Computed values

Compound, Symmetry, System, Method, Remark, Result
Ti4BN2, "Cmcm, No. 63", "As_{N} center, sublattice concentration 1/12", r2SCAN meta-GGA, -, density of states within about 0.4 eV of the Fermi level 0.454 states/eV per atom
SrLaGe4, I-4m2, -, r2SCAN meta-GGA, -, density of states within about 0.4 eV of the Fermi level 0.319 states/eV per atom
Zr2Rh2In, P4/mbm, "neutral Rh-on-In antisite, 30-atom cell", HSE12, -, density of states within about 0.4 eV of the Fermi level 0.479 states/eV per atom
BaRuIrGe2 (barium ruthenium iridium germanide), "I-4m2, No. 119", "V_{Ru}[0] center, 25-atom supercell", HSE06 hybrid DFT, -, density of states within about 0.4 eV of the Fermi level 0.336 states/eV per atom
TiVO3, P1, -, GGA-PBEsol, not the ground state, density of states within about 0.4 eV of the Fermi level 0.513 states/eV per atom; spin polarisation near the Fermi level 21.59 %; largest spin moment on one atom 1.176 μB
Y2Zn4GaAl3, P-4m2, "Cd substituting for Ga, 1 in 4", HSE06 hybrid DFT, -, density of states within about 0.4 eV of the Fermi level 0.229 states/eV per atom
Mg3Y3CuGe2 (magnesium yttrium copper germanide), "P-62m, No. 189", "Cu_{Y}[0] center, 27-atom supercell", DFT-LDA, -, density of states within about 0.4 eV of the Fermi level 0.356 states/eV per atom
intermetallic MgPd4Zn2Ga, "P4/mmm, No. 123", "V_{Pd}[0] center, 32-atom supercell", v2-sregTM, -, density of states within about 0.4 eV of the Fermi level 0.329 states/eV per atom
WRuCu2Al6, Amm2, "neutral Ru-on-Al antisite (site 1 of 6), 30-atom cell", optB88-vdW, -, density of states within about 0.4 eV of the Fermi level 0.448 states/eV per atom
Sc14HfTi, Amm2, "neutral C interstitial, 32-atom cell", rMS-RPBEl, -, density of states within about 0.4 eV of the Fermi level 1.520 states/eV per atom
Sc8Ir2Cu3AuIn2, "Pm, No. 6", -, HSE06 hybrid DFT, -, density of states within about 0.4 eV of the Fermi level 0.470 states/eV per atom; energy of mixing from Sc4IrCu2In and Sc4IrAu2In in the R-3m structure -0.095 meV/atom
Sc3TiN4 (scandium titanium nitride), "Cmmm, No. 65", "H_{N} center (next to 5 Sc and 1 Ti), sublattice concentration 1/16", r2SCAN meta-GGA, -, density of states within about 0.4 eV of the Fermi level 0.238 states/eV per atom
Ca2Ir4NiP3 (calcium iridium nickel phosphide), "P-4m2, No. 115", "O_{i}[0] center, 30-atom supercell", DFT-LDA, -, density of states within about 0.4 eV of the Fermi level 0.559 states/eV per atom
fluorite-type PtSn2, "Fm-3m, No. 225", "vanadium-on-tin substitution, sublattice concentration 1/16", MS2, -, density of states within about 0.4 eV of the Fermi level 0.371 states/eV per atom; spin polarisation near the Fermi level 11.50 %; net spin moment of the cell 2.359 μB; largest spin moment on one atom 2.157 μB
La8Ge5As, "I-4, No. 82", -, HSE06 hybrid DFT, -, density of states within about 0.4 eV of the Fermi level 0.547 states/eV per atom
Heusler FeCo2Ge, -, "Pd_{Co} center, sublattice concentration 1/16", optB86b-vdW, -, density of states within about 0.4 eV of the Fermi level 1.141 states/eV per atom; spin polarisation near the Fermi level -65.54 %; net spin moment of the cell 42.45 μB; largest spin moment on one atom 2.796 μB
CaAg2GaS4, I-42m, "Te substituting for S, 1 in 16", r2SCAN+D3(BJ), -, density of states within about 0.4 eV of the Fermi level 0.218 states/eV per atom
intermetallic Mg12In3Bi, "P4/mmm, No. 123", -, DFT-LDA, doubtful, density of states within about 0.4 eV of the Fermi level 0.363 states/eV per atom
PtSbSe, "P2_13, No. 198", "Bi_{Sb} center, sublattice concentration 1/16", r2SCAN meta-GGA, -, density of states within about 0.4 eV of the Fermi level 0.395 states/eV per atom
YAgIn5, P4/mmm, "Cd substituting for Ag, 1 in 4", vdW-DF, -, density of states within about 0.4 eV of the Fermi level 0.403 states/eV per atom
Ca4Au5Si3, Cm, "neutral Au vacancy (site 3 of 5), 36-atom cell", HSE06 hybrid DFT, "doubtful: the average over energy may be far from the value at the Fermi level itself, and can even change the other way", density of states within about 0.4 eV of the Fermi level 0.251 states/eV per atom
intermetallic MnAl, "P4/mmm, No. 123", "Ni_{Mn} center, x_Ni = 25%", WC, -, density of states within about 0.4 eV of the Fermi level 0.781 states/eV per atom; spin polarisation near the Fermi level -60.93 %; net spin moment of the cell 4.785 μB; largest spin moment on one atom 1.641 μB
intermetallic V4CrMn3, "P4/mmm, No. 123", "Mo_{Cr} center, sublattice concentration 1/4", r2SCAN+rVV10, "doubtful: the average over energy may be far from the value at the Fermi level itself, and can even change the other way", density of states within about 0.4 eV of the Fermi level 0.522 states/eV per atom
Si4GeCSn2, "Pm, No. 6", -, r2SCAN meta-GGA, -, density of states within about 0.4 eV of the Fermi level 0.112 states/eV per atom
W2Cr2CN3, P-6m2, "neutral C interstitial, 32-atom cell", HSE06 hybrid DFT, -, density of states within about 0.4 eV of the Fermi level 0.352 states/eV per atom
Y5Bi4Sb (yttrium bismuth antimonide), "Immm, No. 71", -, WC, -, density of states within about 0.4 eV of the Fermi level 0.175 states/eV per atom
CrRhNi2, F222, -, GGA-PBEsol, -, density of states within about 0.4 eV of the Fermi level 1.238 states/eV per atom; largest spin moment on one atom 1.353 μB
Ca2IrAgC (calcium iridium silver carbide), "P4/mmm, No. 123", "V_{C}[0] center, 30-atom supercell", HSE06 hybrid DFT, -, density of states within about 0.4 eV of the Fermi level 0.312 states/eV per atom
Ti2Nb2Mo2CoCu, "P-4m2, No. 115", -, MS-B86bl, -, density of states within about 0.4 eV of the Fermi level 0.728 states/eV per atom; spin polarisation near the Fermi level 11.62 %; largest spin moment on one atom 1.206 μB
Mn2Fe4CoNiPd4, "Pmm2, No. 25", -, HSE03, -, density of states within about 0.4 eV of the Fermi level 0.404 states/eV per atom; spin polarisation near the Fermi level -49.76 %; largest spin moment on one atom 4.061 μB
Ru4IrNi2, P3m1, -, DFT-LDA, -, density of states within about 0.4 eV of the Fermi level 1.160 states/eV per atom
Ge2MnSe4, "R-3m, No. 166", -, r2SCAN+rVV10, -, density of states within about 0.4 eV of the Fermi level 0.340 states/eV per atom; largest spin moment on one atom 3.938 μB